DFT results

low-density amorphous InGaZnO4 (5.24 g/cm³), O vacancy holding one H (charge 0; as H on metal; the missing O was bonded to 1 In and 2 Zn; nearest metals Zn at 1.8 Å, In at 1.9 Å, Zn at 2.1 Å, Zn at 2.5 Å and Zn at 3.2 Å) by LAK on r²SCAN geometries (remark: not checked against measurements; a learned potential made the glass; this form is never the stable one in HSE06) -> standard deviation of the whole ESR pattern from In, Ga and H hyperfine splittings 95.9 mT, standard deviation of the whole ESR pattern from In, Ga and H hyperfine splittings (without the nucleus that adds most) 9.1 mT, participation ratio of the spin (as a share of a cell of about 170 atoms) 0.056